With r2SCAN on r2SCAN+rVV10 geometries, we obtain for an F atom (bonded to C; one of 3 alike) of intact adsorbed CF4 on bare monoclinic ZrO2(-111) (coverage 0.75 per nm²) a Bader charge of F (ground state) of -0.65 e, a Bader charge of F (with the core hole, counting its charge) of 0.10 e, an adsorbate's gain of Bader electrons with the core hole (which overstates the charge transfer) of 0.06 and a range of the initial-state F 1s shifts over the like atoms (highest less lowest) of 0.18 eV.
With HSE06 ΔSCF on r2SCAN+rVV10 geometries, we obtain for an N atom (in C7H11NZr; bonded to 2 C and Zr, and to Ga of the surface) of the adsorbed product of the step O-H* + O-Zr(C5H5)(NMe2)2* → (O)2Zr(C5H5)(NMe2)* + HNMe2 (earlier: ZrCp(NMe2)3 binds at O-H and loses NMe2 as HNMe2) on InGaZnO$_4$ (amorphous, 6.9 surface OH per nm²) (θ = 0.86 nm⁻²) (remark: its lab check passed, but had no case like this; one small patch, and a learned potential made the glass; the surface is metastable, as it has a lower form; the product may have lower forms) a core-level N 1s binding energy (from the vacuum level of the adsorbate-free surface, calibrated to one measured line) of 404.12 eV.
Calculations on the aqueous oxidation of the Si-Sb bond of Si(OH)3-SbH2 (a cluster model of antimony-doped silicon) by peracetic acid (3 further explicit waters, etchant at 1 mol/L, a second alternative to the lowest path found, multistep oxidation) with ωB97M-V/SMD//B3LYP-D4 (remark: this method missed its lab check; rough, as a constrained structure stands in for a saddle) yield a Gibbs energy barrier at 25 °C (largest rise from the reactants or any minimum reached first) of 84.6 kJ/mol.
With one-shot HSE06 on r2SCAN+rVV10 orbitals and geometries, we obtain for a free-standing (101) film of 6 cation layers cut from anatase (I41/amd) TiO2 (2×1 cell, bare, doped with 1 Zr for Ti per 39 Å² cell, dopants in the outermost cation layer) (remark: not checked against measurements; the k-mesh can miss a band edge) an ionisation energy (face near the dopants) of 8.53 eV and an ionisation energy (far face) of 8.39 eV.
Calculations on substitutional Si on the Ta site in tetragonal tantalum nitride (Ta$_4$N$_3$) [I4/mmm, #139] (B1-derived structure with ordered vacancies, energetically preferred inequivalent site) with optB86b-vdW on r2SCAN geometries (remark: not checked against measurements) yield a solution energy (against bulk Si and bulk Ta) of 2.40 eV.
With r2SCAN+rVV10, we obtain for GaS multilayer (N = 4) with stacking sequence (AbbA)(BaaB)(AccA)(CaaC) (site letters run upward through the stack, cations lowercase and anions uppercase) (remark: not checked against measurements) an interlayer binding energy (per interface) of 15.60 meV/Å², an electrostatic potential step (vacuum above minus below) of -10.2 mV and an out-of-plane 2D polarization (positive upward) of -0.090 pC/m.
With HSE06 on r2SCAN geometries, we obtain for an O atom (bonded to 2 In and 2 Zn at 2.02 to 2.13 Å) in indium zinc oxide (amorphous, 2 In per 1 Zn) (no defects, quench #6) (remark: such values missed their lab check; a learned potential made the glass) a quadrupole coupling C_Q of ¹⁷O of -3.13 MHz.
With LAK on r2SCAN geometries, we obtain for an O atom (bonded to 2 In, 1 Ga and 1 Zn; to 2 In and 1 Ga without the defect; 3.36 Å from the defect) at an O vacancy (charge +2; the missing O was bonded to 3 In; nearest metals In at 2.4 Å, In at 2.5 Å, In at 3.0 Å, Zn at 3.1 Å and In at 3.2 Å) in amorphous phase of In-Ga-Zn-O with 3:1:1 cation stoichiometry (remark: such values missed their lab check; a learned potential made the glass) a quadrupole coupling C_Q of ¹⁷O of 4.10 MHz.
With HSE06 on r2SCAN+rVV10 geometries, we obtain for P42/nmc-phase Hf$_{0.25}$Zr$_{0.75}$O$_2$ whose cation sites are 6.25% Y and whose O sites are 1.56% vacant, the vacancies compensating the dopant (zero pressure, one Zr$_{23}$Hf$_7$Y$_2$O$_{63}$ SQS) (remark: not checked against measurements) a highest filled level relative to the polar Pca21 phase's (aligned at the anions) of -0.13 eV and a lowest empty level relative to the polar Pca21 phase's (aligned at the anions) of 0.68 eV.
With HSE06 on r2SCAN geometries, we obtain for a Ga atom (bonded to 4 O; 3.26 Å from the defect) at an O vacancy (charge 0; the missing O was bonded to 1 In and 2 Ga; nearest metals Ga at 1.6 Å, Ga at 1.6 Å, In at 2.9 Å, Ga at 3.1 Å and Zn at 3.1 Å) in amorphous phase of In-Ga-Zn-O with 1:2:1 cation stoichiometry (remark: such values missed their lab check; a learned potential made the glass) a quadrupole coupling C_Q of ⁷¹Ga of 17.6 MHz.
Calculations on Cl in an interstitial position in trigonal tungsten carbide (W$_2$C) [P-31m, #162] (p(HCl) = p(H$_2$) = 1 bar, assuming no compound formation) with RPBE on rescaled r2SCAN geometries (remark: not checked against measurements) yield a log10 of the solubility in Cl atoms per host atom (100 °C) of -96.7, a log10 of the solubility in Cl atoms per host atom (400 °C) of -56.3 and a log10 of the solubility in Cl atoms per host atom (800 °C) of -37.4.
Calculations on N in an interstitial position in orthorhombic titanium silicide (TiSi$_2$) [Cmcm, #63] (lowest-energy site, N coordinated by 3 Si and 2 Ti, relative to gas-phase N$_2$) with PBEsol on rescaled r2SCAN geometries (remark: not checked against measurements) yield a solution energy (without zero-point energy) of 0.95 eV and a solution energy (with zero-point energy from r2SCAN) of 0.99 eV.
With harmonic transition-state theory on optB88-vdW//rev-vdW-DF2, we obtain for SiH$_3$Cl* → SiH$_2$Cl* + H* over RuSi(110) in the CsCl structure type, Ru/Si-terminated, carrying 6.2 CO/nm² (periodic surface cell of 0.97 square nanometres) (remark: the same calculation in rev-vdW-DF2 missed its lab check on clean surfaces' barriers; it may split as it lands) a log10 of the forward rate constant in s⁻¹ (200 °C) of 6.6, a log10 of the forward rate constant in s⁻¹ (300 °C) of 7.7 and a log10 of the forward rate constant in s⁻¹ (400 °C) of 8.5.
With r2SCAN with half a core hole, we obtain for an O atom (neighbours Ga at 1.90 Å (which has 4 O), Ga at 1.91 Å (4 O), Zn at 1.97 Å (4 O), Zn at 2.14 Å (5 O)) in gallium zinc oxide (amorphous, 2 Ga per 1 Zn) (pristine structure from quench run 6, 1 eV line broadening, absolute energy scale set by the measured peak of ZnO) (remark: not checked against measurements; a learned potential made the glass) a peak cross-section of the O K-edge absorption (1st of 3 peaks) of 1.28 Mb, a peak cross-section of the O K-edge absorption (2nd of 3 peaks) of 1.24 Mb and a peak cross-section of the O K-edge absorption (3rd of 3 peaks) of 0.45 Mb.
With r²SCAN, we obtain for the V_Al–Br complex in cubic intermetallic Al$_3$Sc [Pm-3m, #221] (4 Sc and 8 Al around the bromine atom) (remark: not checked against measurements) a binding energy of interstitial Br to the vacancy (positive if they attract, without zero-point energy) of 3.68 eV and a binding energy of interstitial Br to the vacancy (positive if they attract, with zero-point energy) of 3.69 eV.
With rev-vdW-DF2, we obtain for the band of the antisymmetric N-C stretch of CH3 bonded to N (mixed with the rock of CH3 bonded to N; the 2nd highest in wavenumber of 3 such; one mode per cell) at the reacting site after the step HfCp(NMe2)3 → Hf(C5H5)(NMe2)2* + NMe2* on clean p(2×2)-reconstructed Si(100) surface with asymmetric dimers (slab model with a cell area of 1.2 nm²) (remark: the product may have lower forms) a harmonic wavenumber of 1120 cm-1.
Calculations on a bilayer of PtSSe (S-Pt-Se from the bottom) in AbC BaC stacking (site letters run upward through the stack, cations lowercase and anions uppercase) with optB86b-vdW (remark: not checked against measurements; sensitive to the choice of valence shells) yield an energy relative to AbC AcB stacking of -11.41 meV per unit cell and an interlayer spacing between the facing atomic planes of 2.778 Å.
Calculations on Si on Ga's site next to a vacancy of Ga in zinc-blende GaAs [F-43m] (charge -1, spin 1/2, about C1 symmetry, nucleus: As with 4 Ga at 2.45 to 2.47 Å, 4.09 Å from the atom with the most spin) with HSE (remark: the isotropic part lacks core polarization; in a test radical the isotropic part was over 25% off the all-electron value) yield a principal ⁷⁵As hyperfine value (smallest in size) of 4.26 MHz, a principal ⁷⁵As hyperfine value (middle in size) of 4.85 MHz and a principal ⁷⁵As hyperfine value (largest in size) of 47.7 MHz.
Calculations on a complex of substitutional S on the P site and a vacancy on the Ga sublattice in zinc blende GaP (charge 0, spin 1, about C3v symmetry, nucleus: Ga with 4 P at 2.36 to 2.38 Å, 2.36 Å from the atom with the most spin, mean of 6 alike) with DD-PBE0 on HSE06 geometries yield a net spin on the atom (in its Voronoi cell) of 0.019 electrons.
With PBEsol ΔSCF on r2SCAN+rVV10 geometries, we obtain for a C atom (in CO; bonded to O, and to 3 Ni of the surface) of the adsorbed product of the step CoCp(CO)2 → Co(C5H5)(CO)* + CO* on pristine Ni(111) (θ = 1.20 nm⁻²) (remark: its lab check passed, but had no case like this; the product may have lower forms) a core-level C 1s binding energy (from the Fermi level, calibrated to one measured line) of 285.44 eV.
With harmonic transition-state theory on RPBE//rev-vdW-DF2, we obtain for the reaction Ru(EtCp)(dmpd)* → Ru(dmpd)* + (EtCp)* on Ru(10-15) precovered with 1.2 dmpd per nm² (1.69 nm² cell, dmpd: 2,4-dimethylpentadienyl) (remark: the barrier may be far too high, as the path may not begin at the reactant's lowest pose; may be too fast, as any rise to the separated fragments isn't counted) a log10 of the reaction probability per collision from the gas (300 °C, if the layer doesn't block it) of -29.6.
With r2SCAN on HSE06 geometries, we obtain for a complex of substitutional S on the O site and a vacancy on the O sublattice in alpha-quartz SiO$_2$ [P3$_2$21, #154] (charge -1, spin 1/2, about C1 symmetry, nucleus: Si with 3 O at 1.62 to 1.63 Å and 1 S at 2.07 Å, 3.59 Å from the atom with the most spin) (remark: a lower, rearranged state exists; the isotropic part lacks core polarization) an isotropic ²⁹Si hyperfine coupling a of -26.0 MHz and an axial ²⁹Si hyperfine coupling b (A∥ = a + 2b) of -1.55 MHz.
With r²SCAN, we obtain for a Zn atom (bonded to 3 O and 1 H; to 4 O without the defect; 1.86 Å from the defect) at an O vacancy holding two H (charge 0; as two H on metals; the missing O was bonded to 4 Zn; nearest metals Zn at 1.7 Å, Zn at 2.0 Å, Zn at 2.1 Å, Zn at 2.6 Å and In at 3.1 Å) in indium zinc oxide (amorphous, 1 In per 5 Zn) (remark: not checked against measurements; a learned potential made the glass; with the core hole its sign may differ) an initial-state Zn 1s binding-energy shift (relative to its element's mean in the defect-free film) of 0.61 eV and an initial-state Zn 1s binding-energy shift (relative to the same atom without the defect) of 0.81 eV.
With PBEsol on HSE06 geometries, we obtain for a complex of substitutional Mg on the Ga site and substitutional Sn on the Ga site in monoclinic Ga$_2$O$_3$ (charge +1, spin 1/2, on the Ga site with 6 O at a mean 2.00 Å and the Ga site with 6 O at a mean 2.00 Å, about C1 symmetry, nucleus: Mg with 6 O at 1.98 to 2.12 Å, part of the defect, 2.12 Å from the atom with the most spin) a quadrupole coupling eQVzz/h of ²⁵Mg of 5.38 MHz and a net spin on the atom (in its Voronoi cell) of -0.003 electrons.
With RPBE on r2SCAN geometries, we obtain for the recoil ejection of Cl from the surface of initially bare cubic TaN(100), then modified (N replaced by 3 Cl: 1.3 per nm²) (PKA: outermost Cl with 1 Cl–Ta bond to the surface, direction: outward normal, cell: 0.77 nm², temperature: 0 K) (remark: not checked against measurements) a frozen-atom removal energy (to take neutral Cl far away with every atom frozen) of 4.10 eV.
With HSE, we obtain for substitutional Bi on the Zn site in zinc blende ZnTe (most stable configuration of each charge state) (remark: not checked against measurements) a transition level above the valence band top at a hydrostatic volume change of -1.5% (0/-1) of 1.785 eV, a transition level above the valence band top at a hydrostatic volume change of +1.5% (0/-1) of 1.765 eV, a transition level above the valence band top at -2% biaxial strain in the (001) plane in the most favourable orientation (0/-1) of 1.695 eV, a transition level above the valence band top at +2% biaxial strain in the (001) plane in the most favourable orientation (0/-1) of 1.643 eV, a transition level above the valence band top at -1% strain under uniaxial stress along [110] in the most favourable orientation (0/-1) of 1.728 eV and a transition level above the valence band top at +1% strain under uniaxial stress along [110] in the most favourable orientation (0/-1) of 1.746 eV.
Calculations on an O vacancy near the interface of HfO2 on GaN(0001) (0.8 Å into the amorphous HfO2 from interface 1, the Ga face, (0001), of GaN against HfO2) with HISS (remark: one site in one model; includes a wider rearrangement of the stack; a lower structure may be missing; the same calculation in HSE06 missed its lab check) yield a transition level above valence band of GaN (+2/0) of 2.43 eV.
With ωB97X-D3(BJ), we obtain for gaseous CoH(cod)⁻ (doublet, anion of: (1,5-cyclooctadiene)hydridocobalt) a Hirshfeld charge on the Co atom of -0.03 e, a Hirshfeld charge on the lone H on the central Co of -0.28 e, a Hirshfeld charge on the 1,5-cyclooctadiene ligand of -0.69 e, a Hirshfeld spin population on the Co atom of 1.53, a Hirshfeld spin population on the lone H on the central Co of 0.01 and a Hirshfeld spin population on the 1,5-cyclooctadiene ligand of -0.53.
Calculations on F at the Σ11 (113)[1-10] symmetric tilt grain boundary of fcc Au (areal solute density 1/0.71 nm⁻²) with r²SCAN (remark: this method missed its lab check) yield a segregation energy from a substitutional site in bulk Au (negative if bound) (most stable site) of -0.12 eV.
With PBE0-D3(BJ)/SMD//B3LYP-D4, we obtain for the aqueous cleavage of the Si-H bond of SiH-H on an edge of a ten-atom cage cut from silicon and capped with H, as on a (100) face (a cluster model of silicon) by F⁻ with NH4⁺ (3 further explicit waters, etchant at 1 mol/L, its parts already together, direct path with no adduct) (remark: this method missed its lab check; the change with temperature is unreliable; a lower path may exist) a log10 of the Eyring rate per bond in s⁻¹ (80 °C, 1 mol/L of preassociated etchant) of -2.1.
Calculations on the recoil ejection of HfF from the surface of a-HfO$_2$ with each replaced O exchanged for 2 F, 0.8 per nm², starting from the bare surface (E$_{kick}$ = 20.49 eV away from the surface along its normal, on HfF as a whole incl. bridging ligands, single run, 5 Hf-O and 1 F-Hf anchoring bonds, Hf 1.08 Å below the topmost atom, 1.19 nm² cell, 0 K, fragment tracked as kicked atoms with attached ligands, dissociated ones removed) with r2SCAN molecular dynamics (remark: a learned potential made the glass) yield a kinetic energy of the departing fragment along the normal (at 13.28 fs) of 17.98 eV, a kinetic energy of the departing fragment along the normal (at 24.21 fs) of 15.59 eV, a kinetic energy of the departing fragment along the normal (at 37.84 fs) of 13.19 eV, a kinetic energy of the departing fragment along the normal (at 51.91 fs) of 11.20 eV, a kinetic energy of the departing fragment along the normal (at 67.86 fs) of 9.49 eV and a kinetic energy of the departing fragment along the normal (at 85.69 fs) of 6.59 eV.
With GGA-PBEsol, we obtain for polar orthorhombic Hf$_{0.5}$Zr$_{0.5}$O$_2$ (space group Pca2₁) ((011) film, biaxial strain ε = +2%, one Hf$_{16}$Zr$_{16}$O$_{64}$ quasirandom cell, lowest-lying unconstrained +P to −P path found, 32 f.u.) (remark: not checked against measurements) a switching barrier of 22.1 meV per formula unit.